Computed values

| Formula | Symmetry | System | Method | Remark | Result |
|---|---|---|---|---|---|
| Al$_{6}$Ni$_{2}$Pt$_{3}$Co | C2/m | substitutional germanium impurity at the aluminum site (next to 2 Co, 2 Ni and 4 Pt), 1 of 12 replaced | PBEsol | not the ground state | electronic density of states near the Fermi level (within about 0.4 eV) 0.445 states/eV per atom; spin polarisation of the electronic states near the Fermi level -9.65 %; net magnetic moment of the simulation cell (spin only) 1.551 μB; highest spin moment of any atom 0.717 μB |
| Cu$_{2}$Pt$_{3}$W | P4/mmm | - | PBEsol | - | C$_{33}$ 289.7 GPa; C$_{44}$ 133.7 GPa; Voigt-Reuss-Hill Poisson ratio ν$_{VRH}$ 0.318; longitudinal sound velocity v$_{l}$ (polycrystalline) 4.619 km/s; S-wave velocity of the polycrystalline material 2.386 km/s; θ$_{D}$^el 331.0 K |
| Rh$_{2}$La$_{2}$MgLiSi$_{4}$ | C222 | - | HSE06 | - | E$_{f}$ -0.82 eV per atom |
| AlGa$_{3}$Ir$_{4}$ | P4/mmm | neutral iridium on the gallium site (site 1 of 2), 32-atom cell, μ$_{i}$ = μ$_{i}$(pure element) | r²SCAN+SOC | doubtful: it includes the strain energy of another functional's geometry | formation energy 1.99 eV |
| beta-KP$_{2}$BiSe$_{6}$ | - | neutral bismuth on the selenium site (site 5 of 6), 40-atom cell, μ$_{i}$ = μ$_{i}$(pure element) | LDA | doubtful: it includes the strain energy of another functional's geometry | formation energy 1.26 eV |
| CuCo2Te4 | I41/amd | P substituting for Te, 1 in 16 | vdW-DF-cx | doubtful: it includes the strain energy of another functional's geometry | substitution energy E$_{sub}$ 0.02 eV |
| Pb$_{2}$Mg$_{2}$Cs$_{4}$As$_{3}$P | Fmm2 | - | PBEsol | - | V/N 33.2 Å³ per atom |
| Sn$_{5}$Ge$_{8}$Si | Imm2 | substitutional indium impurity at the germanium site (site 6 of 8), 1 of 16 replaced | r2SCAN | - | electronic density of states near the Fermi level (within about 0.4 eV) 0.111 states/eV per atom |
| (100)-oriented GaAg$_{2}$SrS$_{4}$ surface | I$\bar{4}$2m | film thickness 10.1 Å | HSE06 | doubtful: it includes the strain energy of another functional's geometry | surface energy γ 0.38 J/m² |
| vanadium oxydifluoride | Pnn2 | - | r²SCAN+rVV10 | - | highest spin moment of any atom 0.816 μB |
| ScInZnSe3 | Cmcm | (110) surface, 3.7 Å film | PBEsol | - | calculated energy gap 1.06 eV |
| Ag$_{2}$KCs$_{3}$Sb$_{2}$ | Pm | substitutional mercury impurity at the silver site, 1 of 8 replaced | DD-PBE0 | - | highest spin moment of any atom 0.093 μB |